First-principles data

Within PET-OMAD-S (machine-learned potential), ZrNbSiGe (space group Pmm2, orthorhombic) (remark: without LO-TO splitting) is found to have a highest zone-center phonon frequency of 395 cm-1.

Within GGA-PBEsol, ScAlN2 (space group P3m1, trigonal) (in the InAlN2 lattice) (remark: without LO-TO splitting) is found to have a highest zone-center phonon frequency of 629 cm-1.